Calculated properties

## zinc-blende GaAs in F-43m, Mg on Ga's site next to interstitial H, charge -1, spin 1/2, about Cs symmetry
hybrid DFT (HSE06) results
remark: this charge is never the stable one; not fully relaxed
net spin on all the As atoms: 0.36 electrons
net spin on all the Ga atoms: 0.38 electrons
net spin on all the H atoms: 0.23 electrons
net spin on all the Mg atoms: 0.03 electrons